Crystal & Space group & Method & Remark & CBM effective mass [mₑ] \\
\hline
Ag2Cu4AsPS8 & Pm & PBEsol & - & 0.14 \\
ScInCl4Br2 & C2 & LDA & - & 0.86 \\
BNbO4 & I-4 & AM05 & doubtful & 2.51 \\
Li2NbSbO6 & R-3 & r2SCAN & - & 0.76 \\